Calculated properties

Within r2SCAN meta-GGA, carbon substituting for silicon neighboring a potassium interstitial in alpha-quartz SiO2 [#154] (charge +1, C1 symmetry, local vibrational mode: the 2nd highest of 4, in a phonon gap) (remark: its lab check passed, but had no case like this; may depend on the cell's size and k-points) is found to have an ω_harm of 970 cm-1 and a harmonic wavenumber ν̃ with the defect's carbon-12 atom replaced by carbon-13 of 948 cm-1.